Calculations on the MnFe$_{4}$(101) surface [Fmmm] with r2SCAN meta-GGA yield a work function of 3.73 eV.
With HSE06 hybrid DFT, we obtain for SnGeTe$_{2}$ [R3m] a calculated band gap of 0.57 eV.